Calculated properties

| Formula | Space group | Case | Method | Remark | Density of states within about 0.2 eV of the Fermi level [states/eV per atom] | Spin polarisation near the Fermi level [%] |
|---|---|---|---|---|---|---|
| perovskite europium titanate | Pm-3m | uniaxial strain ε = +1% along [110] | PBE | doubtful | 0.782 | 73.70 |